Task: estimate the vdW-DF2 result for MnTe in Cmc21 (+0.75% uniaxial strain along [010]).
Answer: hole conductivity effective mass (directional harmonic mean) 1.392 m0 and largest local magnetic moment (spin contribution) 4.210 μ_B
Measurements on MnTe (hexagonal, P63/mmc) find a hole mass of 0.3 m_e (single crystal, 6e+18 carriers per cm³, 100 K, p-type, from thermopower and resistivity). Measurements on unstrained MnTe (NiAs type, P63/mmc) find an ordered moment of 5 μB (for Mn).

Task: estimate the GGA-PBE result for C1 Ge2 O1 S1 in Cc, #9.
Answer: hole conductivity effective mass (directional harmonic mean) 1.636 m0, isotropic shear modulus μ (Hill approximation) 35.43 GPa and E$_{Hill}$ 84.68 GPa

Q: What does GGA-PBE give for Ba1 Hf2 O6 Sr1 in R3m, #160 (remark: doubtful)?
A: The hole conductivity effective mass (directional harmonic mean) is 1.184 m0.

Q: What does r²SCAN give for Gd1 Lu1 O3 in P3m1, #156?
A: The hole conductivity effective mass (directional harmonic mean) is 0.913 m0 and the largest local magnetic moment (spin contribution) is 6.747 μ_B.

Q: What does LDA give for Cl6 Te1 Tl2 in Fm-3m, #225 (-0.75% biaxial strain parallel to (001)) (remark: doubtful)?
A: The hole conductivity effective mass (directional harmonic mean) is 4.692 m0.

Task: estimate the GFN1-xTB (tight binding) result for Mo4S7Se in P3m1 (at 3 GPa) (remark: doubtful: it relaxed to a cell whose proportions differ from the given one's by over 8%).
Answer: hole conductivity effective mass (directional harmonic mean) 0.956 m0

Q: What does LDA give for Li5ZrP3 in C2/c (remark: doubtful)?
A: The hole conductivity effective mass (directional harmonic mean) is 0.558 m0.

Q: What does GLLB-SC give for HfZrO$_4$ (HZO) in Cmmm, #65 (+1.5% biaxial strain parallel to (001))?
A: The hole conductivity effective mass (directional harmonic mean) is 2.371 m0.

Q: What does LDA give for ZnSiO3 in Ibam (+0.5% uniaxial strain along [010])?
A: The hole conductivity effective mass (directional harmonic mean) is 1.628 m0.

Q: What does GGA-PBE give for Bi3AlO6 in R3 (remark: doubtful)?
A: The hole conductivity effective mass (directional harmonic mean) is 1.796 m0.

Task: estimate the r²SCAN result for Ge1 O8 Si2 Sn1 in C2, #5.
Answer: hole conductivity effective mass (directional harmonic mean) 3.408 m0

Q: What does PBE+D3(BJ) give for Mo1 S4 W1 in R3m, #160 (+2.4% biaxial strain parallel to (0001))?
A: The hole conductivity effective mass (directional harmonic mean) is 0.567 m0, the strain energy is 17.12 meV/atom and the average in-plane normal stress (+ tensile, − compressive) is 6.510 GPa.

Q: What does LDA give for Ca1 Pb1 Te2 in P4/mmm, #123 (+2.4% biaxial strain parallel to (001))?
A: The hole conductivity effective mass (directional harmonic mean) is 0.151 m0, the strain energy is 13.16 meV/atom and the average in-plane normal stress (+ tensile, − compressive) is 2.657 GPa.

Task: estimate the GLLB-SC result for Pb2ZrTiO6 in I4mm.
Answer: hole conductivity effective mass (directional harmonic mean) 0.642 m0

Q: What does GGA-PBE give for S1 Se1 Sn1 Zn1 in P3m1, #156?
A: The hole conductivity effective mass (directional harmonic mean) is 0.304 m0.

Q: What does GGA-PBE give for Ca1 Mn1 O2 in C2/m, #12 (-2.4% biaxial (001) strain at constant perpendicular cell length) (remark: doubtful)?
A: The hole conductivity effective mass (directional harmonic mean) is 1.295 m0.

Q: What does LDA give for half-Heusler TaFeSb?
A: The hole conductivity effective mass (directional harmonic mean) is 0.924 m0.

Task: estimate the LDA result for Ga2 Nb1 O8 Ta1 in I-4m2, #119.
Answer: hole conductivity effective mass (directional harmonic mean) 0.937 m0

Q: What does r²SCAN give for Hf1 O6 Sr2 Zr1 in P4/mmm, #123 (remark: doubtful)?
A: The hole conductivity effective mass (directional harmonic mean) is 1.312 m0.

Q: What does SCAN give for GeS$_2$ (germanium disulfide) in Ibam, #72?
A: The hole conductivity effective mass (directional harmonic mean) is 1.850 m0.

Q: What does GGA-PBEsol give for Al1 Ga3 O8 Zn2 in R-3m, #166 (+1.5% biaxial strain parallel to (0001)) (remark: doubtful)?
A: The hole conductivity effective mass (directional harmonic mean) is 1.415 m0.

Q: What does GGA-PBEsol give for K2 Nb1 O6 Ta1 in P4/mmm, #123 (+3% shear, axes [110] and [001]) (remark: doubtful)?
A: The hole conductivity effective mass (directional harmonic mean) is 1.453 m0.

Q: What does r²SCAN give for YB3O6 in Ibam (+2.4% biaxial strain in the (100) plane, other dimensions held)?
A: The hole conductivity effective mass (directional harmonic mean) is 2.225 m0, the strain energy is 15.39 meV/atom and the average in-plane normal stress (+ tensile, − compressive) is 9.845 GPa.

Q: What does GGA-PBE give for N2 O1 Ti2 in I4/mmm, #139 (remark: doubtful)?
A: The hole conductivity effective mass (directional harmonic mean) is 0.528 m0.